According to r2SCAN+rVV10 shifted to the HSE06 gap, monoclinic P4O3S6 in P2_1/m has a photon energy at which the direct absorption coefficient reaches 1 μm⁻¹ of 4.31 eV, a calculated excess of the optical onset over the energy gap of 0.18 eV, a photon energy at which the direct absorption coefficient reaches 10 μm⁻¹ of 4.50 eV, a direct contribution to the absorption coefficient at 589 nm of 0.00 per μm and an ideal PCE at 0.5 μm absorber thickness (direct transitions only) of 0.0 %.
At the r2SCAN+rVV10 shifted to the HSE06 gap level, C12H18O7 in P-1 shows a photon energy at which the direct absorption coefficient reaches 1 μm⁻¹ of 5.56 eV, a calculated excess of the optical onset over the energy gap of 0.04 eV, a photon energy at which the direct absorption coefficient reaches 10 μm⁻¹ of 7.58 eV, a direct contribution to the absorption coefficient at 589 nm of 0.00 per μm and an ideal PCE at 0.5 μm absorber thickness (direct transitions only) of 0.0 %.
According to r2SCAN+rVV10 shifted to the HSE06 gap, triclinic CsPaH2Cl8 in P-1 has a photon energy at which the direct absorption coefficient reaches 1 μm⁻¹ of 4.52 eV, a calculated excess of the optical onset over the energy gap of 0.27 eV, a photon energy at which the direct absorption coefficient reaches 10 μm⁻¹ of 4.61 eV, a direct contribution to the absorption coefficient at 589 nm of 0.00 per μm and an ideal PCE at 0.5 μm absorber thickness (direct transitions only) of 0.0 %.
According to r2SCAN+rVV10 shifted to the HSE06 gap, orthorhombic K2PrCl5 in Pnma (remark: 4f levels left out) has a photon energy at which the direct absorption coefficient reaches 1 μm⁻¹ of 6.25 eV, a calculated excess of the optical onset over the energy gap of 0.19 eV, a photon energy at which the direct absorption coefficient reaches 10 μm⁻¹ of 6.34 eV, a direct contribution to the absorption coefficient at 589 nm of 0.00 per μm and an ideal PCE at 0.5 μm absorber thickness (direct transitions only) of 0.0 %.
At the r2SCAN shifted to the HSE06 gap level, NaMgPO4 in Pnma shows a photon energy at which the direct absorption coefficient reaches 1 μm⁻¹ of 8.02 eV, a calculated excess of the optical onset over the energy gap of 1.10 eV, a photon energy at which the direct absorption coefficient reaches 10 μm⁻¹ of 8.53 eV, a direct contribution to the absorption coefficient at 589 nm of 0.00 per μm and an ideal PCE at 0.5 μm absorber thickness (direct transitions only) of 0.0 %.
According to r2SCAN+rVV10 shifted to the HSE06 gap, monoclinic Tl2Ca3Cl8 in C2/m has a photon energy at which the direct absorption coefficient reaches 1 μm⁻¹ of 5.70 eV, a calculated excess of the optical onset over the energy gap of 0.06 eV, a photon energy at which the direct absorption coefficient reaches 10 μm⁻¹ of 5.81 eV, a direct contribution to the absorption coefficient at 589 nm of 0.00 per μm and an ideal PCE at 0.5 μm absorber thickness (direct transitions only) of 0.0 %.
At the r2SCAN+U+rVV10 shifted to the HSE06 gap level, triclinic C10H32CoN6O16S2 in P-1 shows a photon energy at which the direct absorption coefficient reaches 1 μm⁻¹ of 4.31 eV, a calculated excess of the optical onset over the energy gap of 0.74 eV, a photon energy at which the direct absorption coefficient reaches 10 μm⁻¹ of 4.38 eV, a direct contribution to the absorption coefficient at 589 nm of 0.00 per μm and an ideal PCE at 0.5 μm absorber thickness (direct transitions only) of 0.0 %.
According to r2SCAN shifted to the HSE06 gap, orthorhombic Ag2InF5 in Cmcm has a photon energy at which the direct absorption coefficient reaches 1 μm⁻¹ of 3.48 eV, a calculated excess of the optical onset over the energy gap of 0.48 eV, a photon energy at which the direct absorption coefficient reaches 10 μm⁻¹ of 5.96 eV, a direct contribution to the absorption coefficient at 589 nm of 0.00 per μm and an ideal PCE at 0.5 μm absorber thickness (direct transitions only) of 1.2 %.
At the r2SCAN+U+rVV10 shifted to the HSE06 gap level, RbMnICl2 in P21/m shows a photon energy at which the direct absorption coefficient reaches 1 μm⁻¹ of 5.18 eV, a calculated excess of the optical onset over the energy gap of 0.04 eV, a photon energy at which the direct absorption coefficient reaches 10 μm⁻¹ of 5.38 eV, a direct contribution to the absorption coefficient at 589 nm of 0.00 per μm and an ideal PCE at 0.5 μm absorber thickness (direct transitions only) of 0.0 %.
At the r2SCAN shifted to the HSE06 gap level, CuZnP2O7 in P-1 shows a photon energy at which the direct absorption coefficient reaches 1 μm⁻¹ of 4.43 eV, a calculated excess of the optical onset over the energy gap of 0.03 eV, a photon energy at which the direct absorption coefficient reaches 10 μm⁻¹ of 4.63 eV, a direct contribution to the absorption coefficient at 589 nm of 0.00 per μm and an ideal PCE at 0.5 μm absorber thickness (direct transitions only) of 0.0 %.
According to r2SCAN shifted to the HSE06 gap, tetragonal KNa2BN2 in I4/mmm has a photon energy at which the direct absorption coefficient reaches 1 μm⁻¹ of 4.43 eV, a calculated excess of the optical onset over the energy gap of 1.34 eV, a photon energy at which the direct absorption coefficient reaches 10 μm⁻¹ of 5.60 eV, a direct contribution to the absorption coefficient at 589 nm of 0.00 per μm and an ideal PCE at 0.5 μm absorber thickness (direct transitions only) of 0.2 %.
According to r2SCAN+rVV10 shifted to the HSE06 gap, triclinic C16H14F3NO3 in P-1 has a photon energy at which the direct absorption coefficient reaches 1 μm⁻¹ of 4.70 eV, a calculated excess of the optical onset over the energy gap of 0.32 eV, a photon energy at which the direct absorption coefficient reaches 10 μm⁻¹ of 4.81 eV, a direct contribution to the absorption coefficient at 589 nm of 0.00 per μm and an ideal PCE at 0.5 μm absorber thickness (direct transitions only) of 0.0 %.
At the r2SCAN shifted to the HSE06 gap level, Cs2NaGaF6 in R-3m shows a photon energy at which the direct absorption coefficient reaches 1 μm⁻¹ of 8.83 eV, a calculated excess of the optical onset over the energy gap of 0.21 eV, a photon energy at which the direct absorption coefficient reaches 10 μm⁻¹ of 9.41 eV, a direct contribution to the absorption coefficient at 589 nm of 0.00 per μm and an ideal PCE at 0.5 μm absorber thickness (direct transitions only) of 0.0 %.
According to r2SCAN shifted to the HSE06 gap, Na3Ag3HgCl8 in R-3m has a photon energy at which the direct absorption coefficient reaches 1 μm⁻¹ of 4.24 eV, a calculated excess of the optical onset over the energy gap of 0.82 eV, a photon energy at which the direct absorption coefficient reaches 10 μm⁻¹ of 5.09 eV, a direct contribution to the absorption coefficient at 589 nm of 0.00 per μm and an ideal PCE at 0.5 μm absorber thickness (direct transitions only) of 0.2 %.
According to r2SCAN+rVV10 shifted to the HSE06 gap, (SCl3)(AsF6) in P212121 has a photon energy at which the direct absorption coefficient reaches 1 μm⁻¹ of 5.25 eV, a calculated excess of the optical onset over the energy gap of 0.04 eV, a photon energy at which the direct absorption coefficient reaches 10 μm⁻¹ of 5.72 eV, a direct contribution to the absorption coefficient at 589 nm of 0.00 per μm and an ideal PCE at 0.5 μm absorber thickness (direct transitions only) of 0.0 %.
At the r2SCAN shifted to the HSE06 gap level, Sr2ScPaO6 in P21/c shows a photon energy at which the direct absorption coefficient reaches 1 μm⁻¹ of 5.94 eV, a calculated excess of the optical onset over the energy gap of 0.52 eV, a photon energy at which the direct absorption coefficient reaches 10 μm⁻¹ of 6.27 eV, a direct contribution to the absorption coefficient at 589 nm of 0.00 per μm and an ideal PCE at 0.5 μm absorber thickness (direct transitions only) of 0.0 %.
At the r2SCAN shifted to the HSE06 gap level, tetragonal Rb2NaTiOF5 in I4mm shows a photon energy at which the direct absorption coefficient reaches 1 μm⁻¹ of 6.18 eV, a calculated excess of the optical onset over the energy gap of 0.11 eV, a photon energy at which the direct absorption coefficient reaches 10 μm⁻¹ of 6.96 eV, a direct contribution to the absorption coefficient at 589 nm of 0.00 per μm and an ideal PCE at 0.5 μm absorber thickness (direct transitions only) of 0.0 %.
At the r2SCAN+rVV10 shifted to the HSE06 gap level, triclinic C10H14B2Cl4N2O4Pd in P-1 shows a photon energy at which the direct absorption coefficient reaches 1 μm⁻¹ of 3.52 eV, a calculated excess of the optical onset over the energy gap of 0.20 eV, a photon energy at which the direct absorption coefficient reaches 10 μm⁻¹ of 4.68 eV, a direct contribution to the absorption coefficient at 589 nm of 0.00 per μm and an ideal PCE at 0.5 μm absorber thickness (direct transitions only) of 1.0 %.
According to r2SCAN+rVV10 shifted to the HSE06 gap, C18H15Cl2NO3 in P-1 has a photon energy at which the direct absorption coefficient reaches 1 μm⁻¹ of 3.44 eV, a calculated excess of the optical onset over the energy gap of 0.17 eV, a photon energy at which the direct absorption coefficient reaches 10 μm⁻¹ of 3.44 eV, a direct contribution to the absorption coefficient at 589 nm of 0.00 per μm and an ideal PCE at 0.5 μm absorber thickness (direct transitions only) of 1.4 %.
According to r2SCAN+U shifted to the HSE06 gap, perovskite DyCrO3 (remark: 4f levels left out) has a photon energy at which the direct absorption coefficient reaches 1 μm⁻¹ of 4.67 eV, a calculated excess of the optical onset over the energy gap of 0.25 eV, a photon energy at which the direct absorption coefficient reaches 10 μm⁻¹ of 5.27 eV, a direct contribution to the absorption coefficient at 589 nm of 0.00 per μm and an ideal PCE at 0.5 μm absorber thickness (direct transitions only) of 0.0 %.
At the r2SCAN shifted to the HSE06 gap level, RbLi6OsO6 in R-3m shows a photon energy at which the direct absorption coefficient reaches 1 μm⁻¹ of 3.26 eV, a calculated excess of the optical onset over the energy gap of 0.03 eV, a photon energy at which the direct absorption coefficient reaches 10 μm⁻¹ of 3.30 eV, a direct contribution to the absorption coefficient at 589 nm of 0.00 per μm and an ideal PCE at 0.5 μm absorber thickness (direct transitions only) of 1.3 %.
According to r2SCAN+rVV10 shifted to the HSE06 gap, monoclinic TlNbOCl4 in C2 has a photon energy at which the direct absorption coefficient reaches 1 μm⁻¹ of 2.98 eV, a calculated excess of the optical onset over the energy gap of 0.36 eV, a photon energy at which the direct absorption coefficient reaches 10 μm⁻¹ of 3.20 eV, a direct contribution to the absorption coefficient at 589 nm of 0.00 per μm and an ideal PCE at 0.5 μm absorber thickness (direct transitions only) of 4.1 %.
At the r2SCAN shifted to the HSE06 gap level, monoclinic CuSe2O5 in P2_1/c shows a photon energy at which the direct absorption coefficient reaches 1 μm⁻¹ of 3.95 eV, a calculated excess of the optical onset over the energy gap of 0.02 eV, a photon energy at which the direct absorption coefficient reaches 10 μm⁻¹ of 4.05 eV, a direct contribution to the absorption coefficient at 589 nm of 0.00 per μm and an ideal PCE at 0.5 μm absorber thickness (direct transitions only) of 0.0 %.
According to r2SCAN shifted to the HSE06 gap, monoclinic NaMgBeF5 in C2/c has a photon energy at which the direct absorption coefficient reaches 1 μm⁻¹ of 9.67 eV, a calculated excess of the optical onset over the energy gap of 0.15 eV, a photon energy at which the direct absorption coefficient reaches 10 μm⁻¹ of 10.41 eV, a direct contribution to the absorption coefficient at 589 nm of 0.00 per μm and an ideal PCE at 0.5 μm absorber thickness (direct transitions only) of 0.0 %.
According to r2SCAN+rVV10 shifted to the HSE06 gap, Cs2KTl3Br6 in C2/m has a photon energy at which the direct absorption coefficient reaches 1 μm⁻¹ of 4.36 eV, a calculated excess of the optical onset over the energy gap of 0.21 eV, a photon energy at which the direct absorption coefficient reaches 10 μm⁻¹ of 4.77 eV, a direct contribution to the absorption coefficient at 589 nm of 0.00 per μm and an ideal PCE at 0.5 μm absorber thickness (direct transitions only) of 0.0 %.
At the r2SCAN+rVV10 shifted to the HSE06 gap level, triclinic C18H20CuN6O14 in P-1 shows a photon energy at which the direct absorption coefficient reaches 1 μm⁻¹ of 3.32 eV, a calculated excess of the optical onset over the energy gap of 0.39 eV, a photon energy at which the direct absorption coefficient reaches 10 μm⁻¹ of 3.46 eV, a direct contribution to the absorption coefficient at 589 nm of 0.00 per μm and an ideal PCE at 0.5 μm absorber thickness (direct transitions only) of 2.5 %.
At the r2SCAN+rVV10 shifted to the HSE06 gap level, triclinic C14H9MnO7 in P-1 shows a photon energy at which the direct absorption coefficient reaches 1 μm⁻¹ of 3.74 eV, a calculated excess of the optical onset over the energy gap of 0.02 eV, a photon energy at which the direct absorption coefficient reaches 10 μm⁻¹ of 3.76 eV, a direct contribution to the absorption coefficient at 589 nm of 0.00 per μm and an ideal PCE at 0.5 μm absorber thickness (direct transitions only) of 0.4 %.
At the r2SCAN shifted to the HSE06 gap level, rhombohedral Sr2EuBiO6 in R-3 shows a photon energy at which the direct absorption coefficient reaches 1 μm⁻¹ of 3.49 eV, a calculated excess of the optical onset over the energy gap of 0.15 eV, a photon energy at which the direct absorption coefficient reaches 10 μm⁻¹ of 3.86 eV, a direct contribution to the absorption coefficient at 589 nm of 0.00 per μm and an ideal PCE at 0.5 μm absorber thickness (direct transitions only) of 1.2 %.
According to r2SCAN+rVV10 shifted to the HSE06 gap, monoclinic K6Br3Cl2F in C2/m has a photon energy at which the direct absorption coefficient reaches 1 μm⁻¹ of 5.72 eV, a calculated excess of the optical onset over the energy gap of 0.04 eV, a photon energy at which the direct absorption coefficient reaches 10 μm⁻¹ of 7.09 eV, a direct contribution to the absorption coefficient at 589 nm of 0.00 per μm and an ideal PCE at 0.5 μm absorber thickness (direct transitions only) of 0.0 %.
According to r2SCAN shifted to the HSE06 gap, orthorhombic Ca2GeO4 in Fddd has a photon energy at which the direct absorption coefficient reaches 1 μm⁻¹ of 5.64 eV, a calculated excess of the optical onset over the energy gap of 0.24 eV, a photon energy at which the direct absorption coefficient reaches 10 μm⁻¹ of 6.49 eV, a direct contribution to the absorption coefficient at 589 nm of 0.00 per μm and an ideal PCE at 0.5 μm absorber thickness (direct transitions only) of 0.0 %.
According to r2SCAN shifted to the HSE06 gap, rhombohedral NaLi2RhCl6 in R3 has a photon energy at which the direct absorption coefficient reaches 1 μm⁻¹ of 3.52 eV, a calculated excess of the optical onset over the energy gap of 0.05 eV, a photon energy at which the direct absorption coefficient reaches 10 μm⁻¹ of 3.69 eV, a direct contribution to the absorption coefficient at 589 nm of 0.00 per μm and an ideal PCE at 0.5 μm absorber thickness (direct transitions only) of 1.2 %.
According to r2SCAN shifted to the HSE06 gap, rhombohedral YScO3 in R-3 has a photon energy at which the direct absorption coefficient reaches 1 μm⁻¹ of 6.34 eV, a calculated excess of the optical onset over the energy gap of 0.13 eV, a photon energy at which the direct absorption coefficient reaches 10 μm⁻¹ of 6.48 eV, a direct contribution to the absorption coefficient at 589 nm of 0.00 per μm and an ideal PCE at 0.5 μm absorber thickness (direct transitions only) of 0.0 %.